DFT results

ωB97M-V/SMD//B3LYP-D4 predicts that the initial intermediate in the aqueous H3PO4-mediated hydrolysis of the Si-N linkage in SiF3-NHSi(NH2)3 (a molecular model of silicon nitride) (3 further explicit waters, etchant at 1 mol/L, associative path; at this point: adduct) has a WBI(Si–N_leaving) of 0.76, a q_IAO(central Si) of 1.99 e, a leaving-nitrogen IAO charge of -1.20 e and a Wiberg bond index of the newly formed Si–O bond of 0.44. ωB97M-V/SMD//B3LYP-D4 gives TS2 of the aqueous Si(CH2SiH3)(OH)2-NHSiH3 + H3PO4 + H3O⁺ reaction (Si–N cleavage, cluster model of SiCN) (3 further explicit waters, etchant at 1 mol/L, its parts already together, associative path; at this point: Si-N breaks) a WBI(Si–N_leaving) of 0.15, a q_IAO(central Si) of 1.79 e and a leaving-nitrogen IAO charge of -0.99 e. ωB97M-V/SMD//B3LYP-D4 gives the sixth transition state in the aqueous cleavage of the Si-N bond of Si(NH2)3-N(SiH3)2 (a cluster model of silicon nitride) by water (helped by H3PO4) (3 further explicit waters, etchant at 1 mol/L, associative path; at this point: H transfer) a WBI(Si–N_leaving) of 0.53, a q_IAO(central Si) of 1.71 e and a leaving-nitrogen IAO charge of -1.21 e. ωB97M-V/SMD//B3LYP-D4 gives the first Si-N cleavage intermediate (silicon nitride cluster model SiF3-N(SiH3)2, etchant H3PO4, aqueous) (1 further explicit water, etchant at 1 mol/L, associative path; at this point: adduct) a WBI(Si–N_leaving) of 0.77, a q_IAO(central Si) of 1.97 e, a leaving-nitrogen IAO charge of -1.33 e and a Wiberg bond index of the newly formed Si–O bond of 0.44. ωB97M-V/SMD//B3LYP-D4 gives the intermediate in the aqueous cleavage of the Si-N bond of Si(NHSiH3)2(NH2)-NH2 (a cluster model of silicon nitride) by HF with H3PO4 (3 further explicit waters, etchant at 1 mol/L, its parts already together, associative path; at this point: adduct) a WBI(Si–N_leaving) of 0.54, a q_IAO(central Si) of 1.78 e, a leaving-nitrogen IAO charge of -0.78 e and a Wiberg bond index of the newly formed Si–F bond of 0.47. ωB97M-V/SMD//B3LYP-D4 predicts that the second transition state in the aqueous cleavage of the Si-N bond of Si(OSiH3)(NH2)2-NHSiH3 (a cluster model of silicon oxynitride) by HF with H3PO4 (3 further explicit waters, etchant at 1 mol/L, its parts already together, associative path; at this point: H transfer) has a WBI(Si–N_leaving) of 0.74, a q_IAO(central Si) of 1.81 e and a leaving-nitrogen IAO charge of -1.16 e. ωB97M-V/SMD//B3LYP-D4 gives the second intermediate of Si–N bond hydrolysis assisted by H3PO4 in SiF3–NHBH2 (SiBN cluster model) in aqueous solution (3 further explicit waters, etchant at 1 mol/L, associative path; at this point: adduct) a WBI(Si–N_leaving) of 0.69, a q_IAO(central Si) of 1.97 e, a leaving-nitrogen IAO charge of -0.96 e and a Wiberg bond index of the newly formed Si–O bond of 0.65. ωB97M-V/SMD//B3LYP-D4 predicts that the second intermediate in the aqueous cleavage of the Si-N bond of Si(NH2)2(OH)-NH2 (a cluster model of silicon nitride) by HF with HCl (3 further explicit waters, etchant at 1 mol/L, its parts already together, associative path; at this point: adduct) has a WBI(Si–N_leaving) of 0.46, a q_IAO(central Si) of 1.80 e and a leaving-nitrogen IAO charge of -0.77 e. ωB97M-V/SMD//B3LYP-D4 gives the fifth transition state in the aqueous cleavage of the Si-N bond of Si(OH)2-NH in the ring Si(OH)2NH(SiH2NH) (a cluster model of silicon nitride) by water (helped by H3PO4) (3 further explicit waters, etchant at 1 mol/L, associative path; at this point: Si-N breaks and Si-O breaks) a WBI(Si–N_leaving) of 0.42, a q_IAO(central Si) of 1.84 e and a leaving-nitrogen IAO charge of -0.95 e. ωB97M-V/SMD//B3LYP-D4 gives the second transition state in the aqueous cleavage of the Si-N bond of SiH(OH)2-NHSiH3 (a cluster model of silicon nitride) by HO2⁻ (keeping its O-O bond) (3 further explicit waters, etchant at 1 mol/L, associative path; at this point: H transfer) a WBI(Si–N_leaving) of 0.50, a q_IAO(central Si) of 1.57 e and a leaving-nitrogen IAO charge of -1.07 e. ωB97M-V/SMD//B3LYP-D4 gives TS3 for Si–N cleavage in SiF3-NHSi(NH2)3 (Si3N4 cluster model) by OH⁻ in water (3 further explicit waters, etchant at 1 mol/L, associative path; at this point: H transfer) a WBI(Si–N_leaving) of 0.40, a q_IAO(central Si) of 1.97 e and a leaving-nitrogen IAO charge of -0.96 e. ωB97M-V/SMD//B3LYP-D4 predicts that the fourth intermediate in the aqueous cleavage of the Si-N bond of Si(NHSiH3)F2-NHSiH3 (a cluster model of silicon nitride) by H2F3⁻ (3 further explicit waters, etchant at 1 mol/L, associative path; at this point: adduct) has a WBI(Si–N_leaving) of 0.45, a q_IAO(central Si) of 1.95 e and a leaving-nitrogen IAO charge of -0.95 e. ωB97M-V/SMD//B3LYP-D4 gives the intermediate in the aqueous cleavage of the Si-N bond of Si(OSi(OH)3)(OH)2-NHSiH3 (a cluster model of nitride with silica on it) by HF2⁻ with NH4⁺ (3 further explicit waters, etchant at 1 mol/L, its parts already together, associative path; at this point: adduct) a WBI(Si–N_leaving) of 0.39, a q_IAO(central Si) of 1.90 e, a leaving-nitrogen IAO charge of -0.93 e and a Wiberg bond index of the newly formed Si–F bond of 0.49. ωB97M-V/SMD//B3LYP-D4 predicts that the first intermediate in the aqueous cleavage of the Si-N bond of Si(NH2)2(OH)-N(SiH3)2 (a cluster model of silicon nitride) by HF with H3PO4 (3 further explicit waters, etchant at 1 mol/L, its parts already together, associative path; at this point: adduct) has a WBI(Si–N_leaving) of 0.66, a q_IAO(central Si) of 1.75 e and a leaving-nitrogen IAO charge of -1.34 e. ωB97M-V/SMD//B3LYP-D4 predicts that the second intermediate in the aqueous cleavage of the Si-N bond of SiF-NH at a corner of the cage Si4(NH)6, whose other corners bear H (a cluster model of silicon nitride) by water (helped by H3PO4) (3 further explicit waters, etchant at 1 mol/L, associative path; at this point: adduct) has a WBI(Si–N_leaving) of 0.68. ωB97M-V/SMD//B3LYP-D4 gives the third transition state in the aqueous cleavage of the Si-N bond of Si(NHSiH3)(NH2)2-NH2 (a cluster model of silicon nitride) by HO2⁻ (keeping its O-O bond) (3 further explicit waters, etchant at 1 mol/L, associative path; at this point: Si-N breaks) a WBI(Si–N_leaving) of 0.15, a q_IAO(central Si) of 1.75 e and a leaving-nitrogen IAO charge of -0.83 e. ωB97M-V/SMD//B3LYP-D4 predicts that the first transition state of the Si-N bond-breaking wet-etch reaction of SiF3-NHSiH3 (SiN_x cluster model) with aqueous HF2⁻ (1 further explicit water, etchant at 1 mol/L, associative path; at this point: Si-F forms) (remark: the vibrations don't confirm a saddle) has a WBI(Si–N_leaving) of 0.86, a q_IAO(central Si) of 2.07 e and a leaving-nitrogen IAO charge of -1.23 e. ωB97M-V/SMD//B3LYP-D4 predicts that TS2 of H2O attack on the Si–N bond in aqueous solution, Si(NH2)2(OH)–NHSiH3 Si3N4 model cluster (no further explicit waters, etchant at 1 mol/L, associative path; at this point: Si-N breaks and H transfer) has a WBI(Si–N_leaving) of 0.39, a q_IAO(central Si) of 1.78 e and a leaving-nitrogen IAO charge of -1.09 e. ωB97M-V/SMD//B3LYP-D4 predicts that the fourth intermediate in the aqueous cleavage of the Si-N bond of SiF3-NHCH3 (a cluster model of SiCN) by H3PO4 (3 further explicit waters, etchant at 1 mol/L, associative path; at this point: adduct) has a WBI(Si–N_leaving) of 0.44, a q_IAO(central Si) of 1.93 e and a leaving-nitrogen IAO charge of -0.61 e. ωB97M-V/SMD//B3LYP-D4 predicts that the second transition state in the aqueous cleavage of the Si-N bond of Si(OSiH3)(NH2)2-NHSiH3 (a cluster model of silicon oxynitride) by H3PO4 with H3O⁺ (3 further explicit waters, etchant at 1 mol/L, its parts already together, associative path; at this point: Si-O forms) has a WBI(Si–N_leaving) of 0.72, a q_IAO(central Si) of 1.78 e, a leaving-nitrogen IAO charge of -1.19 e and a Si-O Wiberg bond order (forming bond) of 0.11. ωB97M-V/SMD//B3LYP-D4 predicts that the second intermediate in the aqueous cleavage of the Si-N bond of Si(NH2)3-NHSiF3 (a cluster model of silicon nitride) by HF with H3O⁺ (3 further explicit waters, etchant at 1 mol/L, its parts already together, associative path; at this point: adduct) has a WBI(Si–N_leaving) of 0.74 and a Wiberg bond index of the newly formed Si–F bond of 0.48. ωB97M-V/SMD//B3LYP-D4 gives the Si(CH3)2(NH2)-NHSiH3 cluster model of SiCN at the fourth transition state of its aqueous Si-N bond cleavage by H2F3⁻ (3 further explicit waters, etchant at 1 mol/L, associative path; at this point: Si-N breaks) a WBI(Si–N_leaving) of 0.19, a q_IAO(central Si) of 1.69 e and a leaving-nitrogen IAO charge of -0.98 e. ωB97M-V/SMD//B3LYP-D4 predicts that the second transition state of the Si-N bond-breaking wet-etch reaction between aqueous H3PO4 and Si(NHSiH3)2(OH)-NHSiH3 (SiN_x cluster model) (3 further explicit waters, etchant at 1 mol/L, associative path; at this point: Si-N breaks) has a WBI(Si–N_leaving) of 0.15, a q_IAO(central Si) of 1.80 e and a leaving-nitrogen IAO charge of -0.99 e. ωB97M-V/SMD//B3LYP-D4 gives the fourth intermediate in the aqueous cleavage of the Si-N bond of Si(OSiH3)(NH2)2-NHSiH3 (a cluster model of silicon oxynitride) by H3PO4 with H3O⁺ (3 further explicit waters, etchant at 1 mol/L, its parts already together, associative path; at this point: adduct) a WBI(Si–N_leaving) of 0.70, a q_IAO(central Si) of 1.80 e and a leaving-nitrogen IAO charge of -1.16 e.